DFT results

V_{O} (q = 0) (site 3 of 8) in Na2Te3Mo3O16 [#5] (24-atom supercell) was studied in PBEsol+SOC, where its net spin magnetization integrated over the cell equals 0.004 μ_B, its largest local spin magnetic moment μ_spin equals 0.722 μ_B and its largest orbital moment magnitude on any atom equals 0.068 μ_B.
A neutral Zr-on-Cu antisite (next to 1 Cu, 2 S, 2 Te and 2 Zr) in Cu2ZrSTe2 [P-1] (24-atom cell) was studied in r2SCAN, where its mean outward NN displacement Δr around the defect equals 0.111 Å and its largest host-atom relaxation distance equals 0.302 Å.
The (10-10) surface of Sc3NiAl5 [P-62m] (17.3 Å film) was studied in LDA, where its mean density of states in a window of roughly ±0.2 eV centred on E_F equals 0.600 states/eV per atom.
A (100) film of HfPd2Cu (about 8 Å thick ({110} on the underlying tetragonal axes), with Ni for the outermost Cu) was studied in PBEsol, where its E_vac − E_F equals 4.38 eV.
Within PBEsol, the (110) surface of La2PdIn2 [C2/m] (11.2 Å film) is found to have a γ_surf of 0.98 J/m^2.
Ti4Fe2Ir4Pd2Zn3Ga [#42] was studied in MACE-MPA-0 (machine-learned potential), where its isotropic shear modulus μ (Hill approximation) equals 50.09 GPa, its Hill-averaged Young's modulus equals 137.7 GPa, its frequency of the highest optical mode at Γ in the computed cell equals 264.4 cm-1, its energy of mixing ΔE_mix (reference states: Ti2FeIr2PdZn2 and Ti2FeIr2PdGa2, both in space group P-4m2) equals -4.345 meV atom⁻¹, its VRH Poisson's ratio equals 0.375 and its polycrystalline P-wave velocity equals 4.682 km s⁻¹.
Mo_{Cr} in L12 CrNi3 (substitution level 1/8) was studied in PET-OMat-S (machine-learned potential), where its substitution energy E_sub equals -0.07 eV.
Within r2SCAN, Ta3W4Mo2 [P-3m1] is found to have a cell length a of 4.536 Å, a c-axis length of 8.289 Å, a calculated density of 16.53 g/cm³, an average distance from each atom to its closest neighbor of 2.742 Å and a smallest interatomic separation of 2.727 Å.
Ca substituting for La in La3HfSb5 [P63/mcm] (1 in 12) was studied in PBEsol (remark: doubtful: the average over energy may be far from the value at the Fermi level itself, and can even change the other way), where its mean density of states in a window of roughly ±0.4 eV centred on E_F equals 0.344 states/eV per atom.
Within PBEsol+DMFT, Ta6WCo5 [#71] (remark: not the ground state) is found to have a largest long-lived d-shell local moment in the paramagnetic state of 0.816 μ_B, a largest equal-time local magnetic moment of any d shell of 1.587 μ_B and an effective mass enhancement of 2.022.
A slab model of the (110) surface of TiMo2 (thickness: approx. 11 Å) was studied in HSE12s+SOC, where its mean density of states in a window of roughly ±0.2 eV centred on E_F equals 0.716 states/eV per atom.
Within optPBE-vdW, the SrAg2Te2(110) surface [#15] (9.7 Å thick layer) is found to have an IP of 4.73 eV.
Within PBEsol, the Ag2CuAl2(10-11) surface [#166] (7.4 Å thick layer) is found to have a mean density of states in a window of roughly ±0.2 eV centred on E_F of 0.359 states/eV per atom.
the Ti4AlGeN2(11-20) surface [#187] (4.5 Å thick layer) was studied in PET-OMat-S (machine-learned potential), where its γ_surf equals 1.99 J/m^2.
Within PET-OMat-S (machine-learned potential), TaNb3As4Se4 [C2] is found to have a mean atomic volume of 19.1 Å3/atom.
Within HSE06, a neutral Ge vacancy (site 8 of 9) in Sn3Ge9Si2 [P1] (28-atom cell) is found to have a calculated HOMO-LUMO gap of 0.000 eV.